Computed values

Q: What does r²SCAN+D3(BJ) give for the neutral fluorine vacancy (site 3 of 3) in a sheet of F8HfSn2 (33-site supercell) (remark: doubtful)?
A: The electron affinity is 3.13 eV.

Q: What does HSE06 hybrid DFT give for the (110) surface of Sc3Co2Pd (space group P4/mmm) (4.4 Å film)?
A: The work function is 3.76 eV.

Task: estimate the r²SCAN+SOC result for Ba2Mg17 (space group R-3m).
Answer: density of states within about 0.4 eV of the Fermi level 0.478 states/eV per atom

Task: estimate the r²SCAN+rVV10 result for Zr8Ir3Rh3Co2 (space group Cm).
Answer: formation energy -0.73 eV/atom

Task: estimate the SevenNet-l3i5 (machine-learned potential) result for a cadmium dopant on a gallium site (site 2 of 2) in monoclinic Ga2Se3 (substituted fraction x = 1/20).
Answer: substitution energy 0.62 eV

Task: estimate the r2SCAN meta-GGA result for La2SeS (space group P4/mmm).
Answer: lattice constant a 4.245 Å and lattice constant c 6.004 Å

Q: What does DFT (PBEsol) give for the (11-20) facet of CZr2 (space group R-3m, #166) (8.3-Å-thick slab)?
A: The surface energy is 2.64 J/m2.

Task: estimate the DFT (PBEsol) result for neutral antisite magnesium on the yttrium sublattice in MgOSc2Y (space group P4/mmm, #123) (30-atom supercell, referenced to the pure elements).
Answer: formation energy 0.93 eV

Task: estimate the r²SCAN+rVV10 result for Cu substituting for B in Mg3BN3 (space group P63/mmc) (1 in 6).
Answer: net spin moment of the cell 2 μB and largest spin moment on one atom 0.499 μB

Task: estimate the vdW-DF2 result for a germanium dopant on a phosphorus site in Ag2CuPS4 (space group I-4, #82) (substituted fraction x = 1/4).
Answer: theoretical widest gap near the Fermi level 0.676 eV and theoretical gap between filled and empty levels 0.000 eV

Task: estimate the r2SCAN meta-GGA result for Mg2WTeO8 (space group P2).
Answer: energy of mixing from MgWO4 and MgTeO4 in the P2/c structure -3.530 meV/atom

Q: What does PBEsol+DMFT give for a neutral Ir vacancy (next to 4 Co and 8 Ir) in Ir3Co (space group Pmmm) (32-atom cell)?
A: The largest lasting moment of a d shell in the paramagnet is 0.593 μB and the largest instantaneous moment of a d shell is 1.615 μB.

Q: What does DFT (PBEsol) give for the (010) surface of Sc3Si (space group Pnma) (12.6 Å film)?
A: The theoretical band gap is 0.00 eV.

Q: What does r2SCAN meta-GGA give for neutral antisite vanadium on the nickel sublattice (site 3 of 3) in Ni5V3 (space group Pbam, #55) (32-site supercell)?
A: The density of states within about 0.4 eV of the Fermi level is 1.034 states/eV per atom.

Task: estimate the HSE06 hybrid DFT result for a (110)-oriented film of CuInMgTi (~11 Å thick).
Answer: work function 4.03 eV

Q: What does PET-OMat-S (machine-learned potential) give for a neutral Se vacancy (site 1 of 2) in Sc5AsSe4 (space group Immm) (30-atom cell, from the pure elements)?
A: The formation energy is 3.60 eV.